First-principles data

WC predicts that Ga2SbBi (R3m) (fixed Al2SbBi cell) has a D(EF) of 0.036 states/eV per atom.
rev-vdW-DF2 predicts that Ca2AlTaO6 (P4/mmm) (remark: doubtful: it includes the strain energy of another functional's geometry) has a ΔHf of -3.24 eV/atom.
DFT-PBEsol predicts that a two-dimensional structure of GeS (germanium(II) sulfide) (remark: doubtful: it relaxed to a cell whose proportions differ from the given one's by over 8%) has an E_vac − E_CBM of 3.32 eV.
DFT (LDA) predicts that InBP2 (P-6m2) (fixed GaBP2 cell) has a N(E) within ~0.2 eV of EF of 0.095 states/eV per atom.
PET-MAD-S 1.6 (machine-learned potential) gives TiW (P21/m) (+0.5% biaxial strain in the (001) plane) a min. optical phonon freq. at Γ (imag. as negative) of 128.5 cm^-1.
DFT-r2SCAN gives In3PAs2 (Cmc21) an average electron effective mass of 0.03 m_0.
SevenNet-l3i5 (machine-learned potential) predicts that Hg4SiS6 (Cc) has a ΔHf of -0.28 eV/atom.
PW91 gives Li3In (Fm-3m) a C44 of 27.17 GPa, a ν (Hill average) of 0.258, a polycrystalline longitudinal sound velocity of 3.827 km s⁻¹, a S-wave velocity of the polycrystalline material of 2.185 km s⁻¹ and a Debye temperature ΘD from the average sound velocity of 274.0 K.